Calculated properties

Task: estimate the LAK on r2SCAN geometries result for an O atom (bonded to 2 In and 1 Ga at 1.91 to 2.11 Å) in amorphous InGaZnO4 with a low mass density of 5.24 g cm⁻³ (pristine structure from quench run 7) (remark: such values missed their lab check; a learned potential made the glass).
Answer: quadrupole coupling C_Q of ¹⁷O 5.22 MHz

Task: estimate the HSE06 on r2SCAN geometries result for an O atom (neighbours Zn at 1.93 Å (which has 4 O), In at 2.09 Å (6 O), In at 2.13 Å (5 O); 2.47 Å from the defect) at interstitial H (charge -1; as H on metal; nearest metals In at 1.8 Å, In at 2.3 Å, Zn at 2.4 Å, Zn at 3.0 Å and Zn at 3.1 Å) in a-In–Ga–Zn–O with cation ratio In:Ga:Zn = 2:1:1 (remark: such values missed their lab check; a learned potential made the glass; usually not the lowest form at this charge).
Answer: quadrupole coupling C_Q of ¹⁷O 4.97 MHz and field-gradient asymmetry η 0.23

Task: estimate the r2SCAN meta-GGA result for an O atom (bonded to 1 In and 2 Zn; to 2 In and 2 Zn without the defect; 2.61 Å from the defect) at an O vacancy holding one H (charge -1; as H on metal; the missing O was bonded to 4 In; nearest metals In at 1.7 Å, In at 2.2 Å, In at 2.3 Å, In at 2.6 Å and In at 3.7 Å) in a-In–Ga–Zn–O with cation ratio In:Ga:Zn = 5:1:6 (remark: such values missed their lab check; a learned potential made the glass; it may ionize in a larger cell; metals trap two of the electrons, and in HSE06 such forms are almost never as stable as charge +1).
Answer: quadrupole coupling C_Q of ¹⁷O 4.68 MHz and field-gradient asymmetry η 0.21

Q: What does r2SCAN meta-GGA give for an O atom (bonded to 4 In; 2.70 Å from the defect) at an O vacancy holding two H (charge +2; as one H on metal and a hydroxyl; the missing O was bonded to 4 In; nearest metals In at 2.1 Å, In at 2.5 Å, In at 2.8 Å, In at 2.9 Å and In at 3.5 Å) in amorphous In2O3 (remark: such values missed their lab check; a learned potential made the glass)?
A: The quadrupole coupling C_Q of ¹⁷O is -2.41 MHz and the field-gradient asymmetry η is 0.70.

Q: What does HSE06 on r2SCAN geometries give for an O atom (of a hydroxyl; neighbours Zn at 1.96 Å (which has 3 O), Zn at 1.96 Å (4 O), In at 2.44 Å (6 O); H at 0.997 Å; 1.0 Å from the defect) at an O vacancy holding two H (charge +2; as one H on metal and a hydroxyl; the missing O was bonded to 1 In and 3 Zn; nearest metals Zn at 2.0 Å, Zn at 2.0 Å, In at 2.1 Å, Zn at 2.4 Å and Zn at 3.6 Å) in a-In–Ga–Zn–O with cation ratio In:Ga:Zn = 1:1:2 (remark: such values missed their lab check; a learned potential made the glass)?
A: The quadrupole coupling C_Q of ¹⁷O is -4.08 MHz and the field-gradient asymmetry η is 0.12.

Q: What does r2SCAN meta-GGA give for an O atom (bonded to 2 In and 2 Zn; 3.41 Å from the defect) at an O vacancy holding two H (charge +2; as one H on metal and a hydroxyl; the missing O was bonded to 2 In and 2 Zn; nearest metals Zn at 1.9 Å, In at 2.0 Å, In at 2.3 Å, Zn at 3.0 Å and Zn at 3.5 Å) in amorphous oxide of In and Zn in the atomic ratio 1:2 (remark: such values missed their lab check; a learned potential made the glass; the sign means little, as η is near 1)?
A: The quadrupole coupling C_Q of ¹⁷O is -1.25 MHz and the field-gradient asymmetry η is 0.90.

Q: What does HSE06 on r2SCAN geometries give for an O atom (bonded to 1 In and 2 Ga; 3.01 Å from the defect) at an O vacancy holding one H (charge -1; as H on metal; the missing O was bonded to 3 In; nearest metals In at 1.4 Å, In at 2.1 Å, In at 2.3 Å, Zn at 2.9 Å and Zn at 3.3 Å) in amorphous In-Ga-Zn oxide (In:Ga:Zn = 4:2:3) (remark: such values missed their lab check; a learned potential made the glass; it may ionize in a larger cell; metals trap two of the electrons, and in HSE06 such forms are almost never as stable as charge +1)?
A: The quadrupole coupling C_Q of ¹⁷O is 5.67 MHz.

Q: What does LAK on r2SCAN geometries give for an O atom (bonded to 4 In at 2.12 to 2.32 Å) in amorphous In-Zn oxide (In:Zn = 1:1) (defect-free, quenched sample 4) (remark: such values missed their lab check; a learned potential made the glass)?
A: The quadrupole coupling C_Q of ¹⁷O is -1.55 MHz.

Q: What does r2SCAN meta-GGA give for an O atom (bonded to 1 In, 1 Ga and 2 Zn; 2.22 Å from the defect) at interstitial H (charge -1; as H on metal; nearest metals Zn at 1.8 Å, In at 1.8 Å, Ga at 2.3 Å, Zn at 2.6 Å and In at 3.5 Å) in a-In–Ga–Zn–O with cation ratio In:Ga:Zn = 3:1:2 (remark: such values missed their lab check; a learned potential made the glass; usually not the lowest form at this charge)?
A: The quadrupole coupling C_Q of ¹⁷O is -2.86 MHz and the field-gradient asymmetry η is 0.76.

Task: estimate the HSE06 on r2SCAN geometries result for an O atom (bonded to 1 Ga and 2 Zn; 3.67 Å from the defect) at interstitial H (charge +1; as a hydroxyl; nearest metals Ga at 2.5 Å, In at 2.7 Å, Ga at 2.8 Å, In at 3.1 Å and Ga at 3.2 Å) in a-In–Ga–Zn–O with cation ratio In:Ga:Zn = 1:4:1 (remark: such values missed their lab check; a learned potential made the glass).
Answer: quadrupole coupling C_Q of ¹⁷O 5.53 MHz

Q: What does LAK on r2SCAN geometries give for an O atom (bonded to 1 In, 1 Ga and 1 Zn; 2.81 Å from the defect) at interstitial H (charge -1; as H on metal; nearest metals In at 1.9 Å, In at 1.9 Å, Zn at 2.7 Å, In at 3.2 Å and In at 3.3 Å) in amorphous In-Ga-Zn oxide (In:Ga:Zn = 3:2:1) (remark: such values missed their lab check; a learned potential made the glass; usually not the lowest form at this charge)?
A: The quadrupole coupling C_Q of ¹⁷O is 4.21 MHz.

Q: What does HSE06 on r2SCAN geometries give for an O atom (bonded to 3 Ga; 2.74 Å from the defect) at interstitial H (charge -1; as H on metal; nearest metals Zn at 1.6 Å, Ga at 2.2 Å, Ga at 2.4 Å, Ga at 2.9 Å and Ga at 3.0 Å) in amorphous Ga-Zn oxide (Ga:Zn = 1:1) (remark: such values missed their lab check; a learned potential made the glass; usually not the lowest form at this charge)?
A: The quadrupole coupling C_Q of ¹⁷O is 5.98 MHz.

Q: What does HSE06 on r2SCAN geometries give for an O atom (bonded to 1 In and 2 Ga at 1.86 to 2.14 Å) in amorphous In-Ga oxide (In:Ga = 3:1) (defect-free, quenched sample 3) (remark: such values missed their lab check; a learned potential made the glass)?
A: The quadrupole coupling C_Q of ¹⁷O is 5.13 MHz.

Task: estimate the r2SCAN meta-GGA result for an O atom (bonded to 3 In; 3.38 Å from the defect) at an O vacancy (charge +2; the missing O was bonded to 4 In; nearest metals In at 2.1 Å, In at 2.4 Å, In at 2.6 Å, In at 2.6 Å and Zn at 3.4 Å) in amorphous In-Ga-Zn oxide (In:Ga:Zn = 10:1:1) (remark: such values missed their lab check; a learned potential made the glass).
Answer: quadrupole coupling C_Q of ¹⁷O 4.95 MHz and field-gradient asymmetry η 0.28

Task: estimate the LAK on r2SCAN geometries result for an O atom (bonded to 3 Ga at 1.86 to 1.92 Å) in amorphous oxide of Ga and Zn in the atomic ratio 2:1 (pristine structure from quench run 2) (remark: such values missed their lab check; a learned potential made the glass).
Answer: quadrupole coupling C_Q of ¹⁷O 4.92 MHz

Q: What does HSE06 on r2SCAN geometries give for an O atom (bonded to 1 In and 2 Ga; to 1 In and 3 Ga without the defect; 3.56 Å from the defect) at interstitial H (charge +1; as a hydroxyl; nearest metals Zn at 2.4 Å, In at 2.5 Å, Ga at 2.5 Å, Ga at 2.5 Å and Zn at 2.6 Å) in a-In–Ga–Zn–O with cation ratio In:Ga:Zn = 2:1:2 (remark: such values missed their lab check; a learned potential made the glass; the sign means little, as η is near 1)?
A: The quadrupole coupling C_Q of ¹⁷O is 4.14 MHz.